{"formula": "reaction Ru(hfac)2(CO)2* → Ru(hfac)(CO)2* + hfac* on Ru(0001) precovered with 15.7 Zn per nm²", "case": "1.59 nm² cell, hfac: hexafluoroacetylacetonate", "xc": "harmonic transition-state theory on rev-vdW-DF2", "remark": "this method missed its lab check on clean surfaces' barriers; DFT didn't follow the whole path; may be too fast, as any rise to the separated fragments isn't counted", "log10 of the forward rate constant in s⁻¹ (200 °C)": 1.9, "log10 of the forward rate constant in s⁻¹ (300 °C)": 4.0, "log10 of the forward rate constant in s⁻¹ (400 °C)": 5.4, "log10 of the reaction probability per collision from the gas (300 °C)": -11.1}
{"formula": "dissociation of adsorbed CH3OH into adsorbed CH3O and H on CH2CHCH2-precovered Ir(211) (1.8 CH2CHCH2 per nm²)", "case": "supercell area of 1.09 nm²", "xc": "harmonic transition-state theory on rev-vdW-DF2", "remark": "this method missed its lab check on clean surfaces' barriers", "log10 of the forward rate constant in s⁻¹ (200 °C)": 9.8, "log10 of the forward rate constant in s⁻¹ (300 °C)": 10.3, "log10 of the forward rate constant in s⁻¹ (400 °C)": 10.7, "log10 of the backward rate constant in s⁻¹ (300 °C, per site at unit coverages)": 3.0}
{"formula": "the reaction Si2Cl6* → 2 SiCl3* on Si-terminated CoSi2(111) precovered with 3.4 (Cp) per nm²", "case": "1.49 nm² cell", "xc": "harmonic transition-state theory on rev-vdW-DF2", "remark": "this method missed its lab check on clean surfaces' barriers; the layer rearranges into a higher form than its reference, and a lower one may exist; the search may have missed a lower arrangement of the layer; the barrier may be too low, as DFT didn't follow the whole path; DFT didn't follow the whole path; may be too fast, as any rise to the separated fragments isn't counted", "log10 of the forward rate constant in s⁻¹ (200 °C)": -19.5, "log10 of the forward rate constant in s⁻¹ (300 °C)": -14.0, "log10 of the forward rate constant in s⁻¹ (400 °C)": -10.1, "log10 of the reaction probability per collision from the gas (300 °C, if the layer doesn't block it)": -26.7}
{"formula": "reaction TiCpCl3* + H* → TiCpCl2* + HCl* on N/Ti-terminated TiN(100)", "xc": "harmonic transition-state theory on rev-vdW-DF2", "remark": "this method missed its lab check on barriers; an adsorbed state has a lower form, perhaps behind a barrier; only an estimate, as no saddle converged; a reactant or product has no intact minimum", "log10 of the forward rate constant in s⁻¹ (200 °C, per site at unit coverages)": 4.3, "log10 of the forward rate constant in s⁻¹ (300 °C, per site at unit coverages)": 5.7, "log10 of the forward rate constant in s⁻¹ (400 °C, per site at unit coverages)": 6.6}
{"formula": "CCHC(CC)CC* → CCHCCC* + C2* on Al/Ru-terminated RuAl(110)", "xc": "harmonic transition-state theory on RPBE//rev-vdW-DF2", "log10 of the forward rate constant in s⁻¹ (200 °C)": 1.5, "log10 of the forward rate constant in s⁻¹ (300 °C)": 3.6, "log10 of the forward rate constant in s⁻¹ (400 °C)": 5.1, "log10 of the backward rate constant in s⁻¹ (300 °C, per site at unit coverages)": 4.8}
{"formula": "the reaction TaI* → Ta* + I* on Al-terminated Al3Ta(110) precovered with 9.3 C per nm²", "case": "1.4 nm² cell", "xc": "harmonic transition-state theory on RPBE//rev-vdW-DF2", "remark": "the surface itself rearranges; the layer rearranges into a lower form than its reference; the layer has a lower arrangement that the search missed; counts from the reactant's rearranged layer; the search may have missed a lower arrangement of the layer; may include a further rebuilding of the surface", "log10 of the forward rate constant in s⁻¹ (200 °C)": 6.2, "log10 of the forward rate constant in s⁻¹ (300 °C)": 7.3, "log10 of the forward rate constant in s⁻¹ (400 °C)": 8.0}
{"formula": "the reaction Ni(iPr-amd)2* → Ni(CH3CH(CH3)NC(CH3)NC(CH3)CH3)(iPr-amd)* + H* on Al/Ni-terminated NiAl(110) precovered with 3.0 C2H5 per nm²", "case": "1.64 nm² cell, iPr-amd: N,N'-diisopropylacetamidinate", "xc": "harmonic transition-state theory on optB88-vdW//rev-vdW-DF2", "remark": "the same calculation in rev-vdW-DF2 missed its lab check on clean surfaces' barriers; may be too fast, as any rise to the separated fragments isn't counted", "log10 of the forward rate constant in s⁻¹ (200 °C)": 3.6, "log10 of the forward rate constant in s⁻¹ (300 °C)": 5.7, "log10 of the forward rate constant in s⁻¹ (400 °C)": 7.1, "log10 of the reaction probability per collision from the gas (300 °C, if the layer doesn't block it)": -1.3}
{"formula": "reaction Ti(CH3CH(CH3)O)3* → Ti(CH3CH(CH3)O)2* + CH3CH(CH3)O* on Si/Ti-terminated Ti5Si3(0001)", "xc": "harmonic transition-state theory on RPBE//rev-vdW-DF2", "remark": "the program warned about an electronic state", "log10 of the forward rate constant in s⁻¹ (200 °C)": 7.9, "log10 of the forward rate constant in s⁻¹ (300 °C)": 8.9, "log10 of the forward rate constant in s⁻¹ (400 °C)": 9.5, "log10 of the backward rate constant in s⁻¹ (300 °C, per site at unit coverages)": 3.3}